gas-phase abstraction Ru(C2H5)Cp(CO)2 + O → Ru(C2H4)Cp(CO)2 + OH | ωB97X-D3(BJ) | q_Hirshfeld(Ru) in product 1: 0.32 e | length of the newly formed O–H bond in the second product: 0.98 angstrom | MBO of the newly formed O–H bond in product 2: 0.99 | Hirshfeld charge at the O center of the second product: -0.17 e
gas-phase abstraction Ru(cymene)(tmm) + F → Ru(cyclo[C(CH(CH3)2)CHCHC(CH2)CHCH])(tmm) + HF, cymene: p-cymene, tmm: trimethylenemethane | ωB97X-D3(BJ) | q_Hirshfeld(Ru) in product 1: 0.35 e | length of the newly formed F–H bond in the second product: 0.93 angstrom | MBO of the newly formed F–H bond in product 2: 0.97 | Hirshfeld charge at the F center of the second product: -0.22 e